Calculated properties

Calculations on BeCd2Zn5S8 (R3m) with MACE-MPA-0 (machine-learned potential) yield a shear modulus (Hill average) of 26.23 GPa, a Young's modulus (Hill average) of 69.49 GPa, an elastic constant C11 of 105.0 GPa, an elastic constant C12 of 46.49 GPa, an elastic constant C13 of 39.87 GPa and an elastic constant C33 of 133.4 GPa.
Calculations on Al2CuRh2 (P3m1, #156) with PET-OMat-S (machine-learned potential) yield a shear modulus (Hill average) of 49.12 GPa, a Young's modulus (Hill average) of 132.3 GPa, an elastic constant C11 of 223.7 GPa, an elastic constant C12 of 109.9 GPa, an elastic constant C13 of 89.08 GPa and an elastic constant C33 of 276.0 GPa.
With DFT-PBEsol, we obtain for VSnHf2O8 (Cmm2, #35) a shear modulus (Hill average) of 99.29 GPa, a Young's modulus (Hill average) of 258.7 GPa, a largest spin moment on one atom of 0.830 μB, a Poisson's ratio (Hill average) of 0.303, a longitudinal speed of sound in a polycrystal of 6.736 km/s and a transverse speed of sound in a polycrystal of 3.583 km/s.
Calculations on GaCuSeTe (Cc, #9) with DFT-PBEsol yield a shear modulus (Hill average) of 28.56 GPa, a Young's modulus (Hill average) of 74.42 GPa, a Poisson's ratio (Hill average) of 0.303, a longitudinal speed of sound in a polycrystal of 4.144 km/s and a transverse speed of sound in a polycrystal of 2.204 km/s.
Calculations on TaSi2C3 (Imm2, #44) with PET-OMat-S (machine-learned potential) yield a shear modulus (Hill average) of 82.86 GPa, a Young's modulus (Hill average) of 217.9 GPa, a Poisson's ratio (Hill average) of 0.315, a longitudinal speed of sound in a polycrystal of 6.884 km/s, a transverse speed of sound in a polycrystal of 3.578 km/s and an elastic Debye temperature of 525.4 K.
Calculations on Lu2CaO4 (Cmcm, #63) with PET-OMAD-S (machine-learned potential) yield a shear modulus (Hill average) of 59.72 GPa, a Young's modulus (Hill average) of 153.4 GPa, a Poisson's ratio (Hill average) of 0.284, a longitudinal speed of sound in a polycrystal of 4.913 km/s, a transverse speed of sound in a polycrystal of 2.698 km/s and an elastic Debye temperature of 379.6 K.
Calculations on CdHg2Zn2Se5 (Imm2) with PET-OMAD-S (machine-learned potential) yield a shear modulus (Hill average) of 18.71 GPa, a Young's modulus (Hill average) of 50.41 GPa, a Poisson's ratio (Hill average) of 0.347, a longitudinal speed of sound in a polycrystal of 3.468 km/s, a transverse speed of sound in a polycrystal of 1.677 km/s and an elastic Debye temperature of 189.6 K.
Calculations on ordered Ga0.625Al0.375Te0.125Se0.875 (P3m1, #156) with rVV10 yield a shear modulus (Hill average) of 17.05 GPa, a Young's modulus (Hill average) of 43.14 GPa, an elastic constant C11 of 84.24 GPa, an elastic constant C12 of 23.49 GPa and an elastic constant C13 of 11.89 GPa.